1. orthorhombic Nb<sub>6</sub>Mo<sub>5</sub>Ru (Immm, #71), (001)-oriented surface, 13.5 Å thin film: HISS D(E) averaged from about 0.2 eV below to about 0.2 eV above E<sub>F</sub> 0.578 states/eV per atom
2. monoclinic Mg<sub>2</sub>Ga<sub>2</sub>Al<sub>3</sub> (C2/m, #12), (100)-oriented surface, 9.4 Å thin film: DFT (r2SCAN) vacuum work function 4.08 eV